Computed values

TiCp(NMe2)3 adsorbed on bare C54-TiSi2(001), coverage 0.64 per nm², intact
functional: r2SCAN+rVV10
remark: partly dissociated, with a bond stretched by over 18%; the thin slab distorts; the surface is metastable, as it has a lower form; at best metastable, as a reacted form is lower in r2SCAN+rVV10; a bond of the surface opens
shortest bond length between an Ti atom of the adsorbate and an Si atom of the surface: 2.75 angstrom
shortest bond length between an C atom of the adsorbate and an Ti atom of the surface: 2.29 angstrom
shortest bond length between an N atom of the adsorbate and an Ti atom of the surface: 2.23 angstrom
largest Δd(Ti-C) on adsorption: 2.355 angstrom
largest Δd(Ti-N) on adsorption: 0.120 angstrom
largest Δd(C-N) on adsorption: 0.032 angstrom

Ti(cyclo[CCHCHCHCHCH])(C6H6) adsorbed on Si/Ti-terminated Ti5Si3(0001)
functional: rev-vdW-DF2
remark: the program warned about an electronic state
closest Ti(ads)–Si(surf) contact: 2.52 angstrom
minimum Ti-Ti bond length between adsorbate and surface: 2.67 angstrom
closest C(ads)–Ti(surf) contact: 2.22 angstrom
closest C(ads)–Si(surf) contact: 1.99 angstrom
closest H(ads)–Ti(surf) contact: 2.14 angstrom
largest Ti-C bond length inside the adsorbate: 2.50 angstrom